B3LYP-D4/C-PCM gives the first transition state in the aqueous cleavage of the Si-Si bond of Si(OH)-Si across the dimer of a nine-atom cage cut from Si(100) and capped with H (a cluster model of silicon) by F⁻ (3 further explicit waters, etchant at 1 mol/L, associative path; at this point: Si-F forms) a Si–Si distance to the leaving group of 2.402 angstrom, an imaginary frequency magnitude of 56 cm-1, a silicon–fluorine separation along the forming bond of 2.861 angstrom and an angle between the incoming and leaving groups at the reaction center of 179 degrees.
B3LYP-D4/C-PCM predicts that the second transition state in the aqueous cleavage of the Si-Si bond of SiH(SiH3)2-SiH3 (a cluster model of silicon) by HO2⁻ (keeping its O-O bond) (3 further explicit waters, etchant at 1 mol/L, associative path; at this point: Si-Si breaks and H transfer) has a Si–Si distance to the leaving group of 2.783 angstrom and an imaginary frequency magnitude of 141 cm-1.
ωB97X-D3(BJ) predicts that gaseous Si2 (name: disilicon) has a Si–Si separation of 2.219 angstrom.
B3LYP-D4/C-PCM predicts that the intermediate in the aqueous cleavage of the Si-Si bond of Si(SiH3)F2-SiH3 (a cluster model of silicon) by water (helped by NH3) (3 further explicit waters, etchant at 1 mol/L, associative path; at this point: adduct) has a Si–Si distance to the leaving group of 2.354 angstrom, a silicon–oxygen distance in the new bond of 1.700 angstrom and a ∠(new ligand–central atom–leaving group) of 118 degrees.
B3LYP-D4/C-PCM gives the third transition state in the aqueous cleavage of the Si-Si bond of Si(OH)-Si at a corner of a ten-atom cage cut from silicon and capped with H, as on a (111) face (a cluster model of silicon) by F⁻ (3 further explicit waters, etchant at 1 mol/L, associative path; at this point: H transfer) a Si–Si distance to the leaving group of 4.114 angstrom and an imaginary frequency magnitude of 626 cm-1.
B3LYP-D4/C-PCM predicts that the second transition state in the aqueous cleavage of the Si-Si bond of SiH2(OH)-SiF3 (a cluster model of silicon) by HF2⁻ (3 further explicit waters, etchant at 1 mol/L, associative path; at this point: Si-Si breaks) has a Si–Si distance to the leaving group of 2.894 angstrom and an imaginary frequency magnitude of 57 cm-1.
B3LYP-D4/C-PCM predicts that the intermediate in the aqueous oxidation of the Si-Si bond of SiH2(OH)-SiH2SiH3 (a cluster model of silicon) by HO2⁻ (3 further explicit waters, etchant at 1 mol/L, multistep oxidation; at this point: adduct) has a Si–Si distance to the leaving group of 2.370 angstrom.
B3LYP-D4/C-PCM predicts that the second transition state in the aqueous oxidation of the Si-Si bond of SiH2(OH)-SiH2SiH3 (a cluster model of silicon) by H2O2 (3 further explicit waters, etchant at 1 mol/L, multistep oxidation; at this point: Si-O forms, Si-Si breaks, O-O breaks and H transfer) has a Si–Si distance to the leaving group of 2.433 angstrom and an imaginary frequency magnitude of 485 cm-1.
B3LYP-D4/C-PCM gives the third transition state in the aqueous cleavage of the Si-Si bond of Si(SiH3)(OH)2-SiH3 (a cluster model of silicon) by F⁻ (3 further explicit waters, etchant at 1 mol/L, associative path; at this point: H transfer) a Si–Si distance to the leaving group of 4.090 angstrom and an imaginary frequency magnitude of 880 cm-1.
B3LYP-D4/C-PCM predicts that the third transition state in the aqueous cleavage of the Si-Si bond of SiF-Si at a corner of a ten-atom cage cut from silicon and capped with H, as on a (111) face (a cluster model of silicon) by OH⁻ (3 further explicit waters, etchant at 1 mol/L, associative path; at this point: H transfer) has a Si–Si distance to the leaving group of 4.122 angstrom and an imaginary frequency magnitude of 716 cm-1.
B3LYP-D4/C-PCM predicts that the third intermediate in the aqueous cleavage of the Si-Si bond of Si(SiH3)F2-SiH3 (a cluster model of silicon) by HF2⁻ with NH4⁺ (3 further explicit waters, etchant at 1 mol/L, its parts already together, associative path; at this point: with the bond broken and a new group on the center) has a Si–Si distance to the leaving group of 5.161 angstrom.
B3LYP-D4/C-PCM predicts that the intermediate in the aqueous oxidation of the Si-Si bond of Si(SiH3)F2-SiH3 (a cluster model of silicon) by H2O2 with HCl (3 further explicit waters, etchant at 1 mol/L, its parts already together, multistep oxidation; at this point: adduct) has a Si–Si distance to the leaving group of 2.363 angstrom, a silicon–oxygen distance in the new bond of 1.879 angstrom and a ∠(new ligand–central atom–leaving group) of 87 degrees.
B3LYP-D4/C-PCM gives the intermediate in the aqueous oxidation of the Si-Si bond of Si(OH)3-SiH3 (a cluster model of silicon) by H2O2 with H3O⁺ (3 further explicit waters, etchant at 1 mol/L, its parts already together, multistep oxidation; at this point: adduct) a Si–Si distance to the leaving group of 2.349 angstrom.
B3LYP-D4/C-PCM gives the second transition state in the aqueous oxidation of the Si-Si bond of Si(SiH3)(OH)2-SiH3 (a cluster model of silicon) by H2O2 with NH3 (3 further explicit waters, etchant at 1 mol/L, its parts already together, multistep oxidation; at this point: Si-O forms, Si-Si breaks, O-O breaks and H transfer) a Si–Si distance to the leaving group of 2.477 angstrom and an imaginary frequency magnitude of 353 cm-1.
B3LYP-D4/C-PCM gives the second transition state in the aqueous cleavage of the Si-Si bond of Si(OH)2F-SiH3 (a cluster model of silicon) by F⁻ (3 further explicit waters, etchant at 1 mol/L, associative path; at this point: Si-Si breaks) a Si–Si distance to the leaving group of 3.218 angstrom and an imaginary frequency magnitude of 169 cm-1.
B3LYP-D4/C-PCM gives the first transition state in the aqueous cleavage of the Si-Si bond of SiF-Si under the dimer of a nine-atom cage cut from Si(100) and capped with H (a cluster model of silicon) by water (3 further explicit waters, in pure water, direct path with no adduct; at this point: Si-O forms, Si-Si breaks and 2 H transfers) (remark: a structure keeps a stray imaginary mode; the vibrations don't confirm a saddle) a Si–Si distance to the leaving group of 3.576 angstrom, an imaginary frequency magnitude of 19 cm-1, a silicon–oxygen separation along the forming bond of 1.699 angstrom and an angle between the incoming and leaving groups at the reaction center of 166 degrees.
B3LYP-D4/C-PCM predicts that the first transition state in the aqueous oxidation of the Si-Si bond of Si(SiH3)(OH)2-SiH3 (a cluster model of silicon) by HO2⁻ (3 further explicit waters, etchant at 1 mol/L, multistep oxidation; at this point: Si-O forms) has a Si–Si distance to the leaving group of 2.346 angstrom, an imaginary frequency magnitude of 63 cm-1, a silicon–oxygen separation along the forming bond of 2.311 angstrom and an angle between the incoming and leaving groups at the reaction center of 77 degrees.
B3LYP-D4/C-PCM gives the first transition state in the aqueous cleavage of the Si-Si bond of SiH2(OH)-Si(SiH3)(GeH3)2 (a cluster model of SiGe) by water (3 further explicit waters, in pure water, direct path with no adduct; at this point: Si-O forms, Si-Si breaks and 2 H transfers) a Si–Si distance to the leaving group of 2.772 angstrom, an imaginary frequency magnitude of 85 cm-1, a silicon–oxygen separation along the forming bond of 1.766 angstrom and an angle between the incoming and leaving groups at the reaction center of 169 degrees.
B3LYP-D4/C-PCM gives the fourth transition state in the aqueous cleavage of the Si-Si bond of SiH(OSiH3)(SiH3)-SiH3 (a cluster model of silicon's native oxide) by F⁻ (3 further explicit waters, etchant at 1 mol/L, associative path; at this point: H transfer) a Si–Si distance to the leaving group of 4.210 angstrom and an imaginary frequency magnitude of 983 cm-1.
B3LYP-D4/C-PCM gives the intermediate in the aqueous oxidation of the Si-Si bond of SiH2(SiH3)-SiH3 (a cluster model of silicon) by H2O2 (3 further explicit waters, etchant at 1 mol/L, multistep oxidation; at this point: with the bond whole) a Si–Si distance to the leaving group of 2.365 angstrom.
B3LYP-D4/C-PCM gives the second intermediate in the aqueous cleavage of the Si-Si bond of SiH-Si at a corner of a ten-atom cage cut from silicon and capped with H, as on a (111) face (a cluster model of silicon) by F⁻ (3 further explicit waters, etchant at 1 mol/L, associative path; at this point: with the bond broken and a new group on the center) a Si–Si distance to the leaving group of 3.637 angstrom, a silicon–fluorine distance in the new bond of 1.671 angstrom and a ∠(new ligand–central atom–leaving group) of 170 degrees.
B3LYP-D4/C-PCM gives the second transition state in the aqueous cleavage of the Si-Si bond of Si(SiH3)2(OH)-SiH3 (a cluster model of silicon) by HF with acetic acid (3 further explicit waters, etchant at 1 mol/L, its parts already together, associative path; at this point: Si-Si breaks and H transfer) a Si–Si distance to the leaving group of 3.610 angstrom and an imaginary frequency magnitude of 52 cm-1.
B3LYP-D4/C-PCM gives the first intermediate in the aqueous cleavage of the Si-Si bond of Si(OH)F-Si on an edge of a ten-atom cage cut from silicon and capped with H, as on a (100) face (a cluster model of silicon) by HF (3 further explicit waters, etchant at 1 mol/L, associative path; at this point: adduct) a Si–Si distance to the leaving group of 2.359 angstrom.
B3LYP-D4/C-PCM predicts that the second transition state in the aqueous cleavage of the Si-Si bond of Si(OH)3-SiH3 (a cluster model of silicon) by water (helped by F⁻) (3 further explicit waters, etchant at 1 mol/L, associative path; at this point: Si-Si breaks and H transfer) has a Si–Si distance to the leaving group of 3.033 angstrom and an imaginary frequency magnitude of 139 cm-1.
B3LYP-D4/C-PCM predicts that the first transition state in the aqueous cleavage of the Si-Si bond of Si(SiH3)2(OH)-SiH3 (a cluster model of silicon) by water (helped by F⁻) (3 further explicit waters, etchant at 1 mol/L, direct path with no adduct; at this point: Si-O forms, Si-Si breaks and H transfer) has a Si–Si distance to the leaving group of 3.693 angstrom, an imaginary frequency magnitude of 35 cm-1, a silicon–oxygen separation along the forming bond of 1.680 angstrom and an angle between the incoming and leaving groups at the reaction center of 167 degrees.
B3LYP-D4/C-PCM gives the second transition state in the aqueous cleavage of the Si-Si bond of Si(SiH3)(OH)2-SiH3 (a cluster model of silicon) by NH3 (3 further explicit waters, etchant at 1 mol/L, associative path; at this point: Si-Si breaks) a Si–Si distance to the leaving group of 3.453 angstrom and an imaginary frequency magnitude of 77 cm-1.
B3LYP-D4/C-PCM gives the second transition state in the aqueous oxidation of the Si-Si bond of Si(OH)3-SiH3 (a cluster model of silicon) by HO2⁻ (no further explicit waters, etchant at 1 mol/L, multistep oxidation; at this point: Si-O forms, Si-Si breaks, O-O breaks and H transfer) a Si–Si distance to the leaving group of 2.472 angstrom and an imaginary frequency magnitude of 451 cm-1.
B3LYP-D4/C-PCM predicts that the first intermediate in the aqueous cleavage of the Si-Si bond of SiH(GeH3)(SiH3)-SiH3 (a cluster model of SiGe) by OH⁻ (3 further explicit waters, etchant at 1 mol/L, associative path; at this point: adduct) has a Si–Si distance to the leaving group of 2.333 angstrom, a silicon–oxygen distance in the new bond of 1.776 angstrom and a ∠(new ligand–central atom–leaving group) of 104 degrees.
PBE0-D3(BJ) gives gaseous Si(SiMe3)F3 a Si-Si distance (centre to ligand) of 2.338 Å, a Si-F internuclear separation (center-ligand) of 1.589 angstrom, an IAO atomic charge at the Si center of 1.62 e and a net atomic charge of the central silicon atom by Bader partitioning of 1.97 e.
B3LYP-D4/C-PCM predicts that the first transition state in the aqueous cleavage of the Si-Si bond of SiHF2-SiH3 (a cluster model of silicon) by water (3 further explicit waters, in pure water, associative path; at this point: Si-O forms and 2 H transfers) has a Si–Si distance to the leaving group of 2.359 angstrom, an imaginary frequency magnitude of 498 cm-1, a silicon–oxygen separation along the forming bond of 1.819 angstrom and an angle between the incoming and leaving groups at the reaction center of 92 degrees.
B3LYP-D4/C-PCM predicts that the first intermediate in the aqueous cleavage of the Si-Si bond of Si(OH)3-SiH3 (a cluster model of silicon) by water (1 further explicit water, in pure water, associative path; at this point: adduct) has a Si–Si distance to the leaving group of 2.420 angstrom.
B3LYP-D4/C-PCM gives the second transition state in the aqueous cleavage of the Si-Si bond of SiH2(OH)-SiH2SiH3 (a cluster model of silicon) by F⁻ (3 further explicit waters, etchant at 1 mol/L, associative path; at this point: Si-Si breaks) a Si–Si distance to the leaving group of 3.006 angstrom and an imaginary frequency magnitude of 144 cm-1.